First-principles data

We ran transition-state theory on optB88-vdW//r2SCAN+rVV10 on the reaction B2H6 → B2H5* + H* (in which further bonds part too, opening one of the surface's Si-O bonds) on dehydrated a-SiO₂ (1.4 free OH nm⁻², strained and exposed Si) (surface cell area 1.45 nm², p = 10 Pa) (remark: r2SCAN+rVV10 missed its lab check on sticking probabilities; one patch of a glass that a learned potential made; other bonds change too; the product can fall back, so it assumes a further step that takes 1 s; the slab has a lower form) and found that its log10 of the net rate per site in s⁻¹, ignoring competing reactions (150 °C) is -1.0, its log10 of the net rate per site in s⁻¹, ignoring competing reactions (250 °C) is -0.6, its log10 of the net rate per site in s⁻¹, ignoring competing reactions (350 °C) is -0.4 and its log10 of the net rate per site in s⁻¹, ignoring competing reactions (450 °C) is -1.6.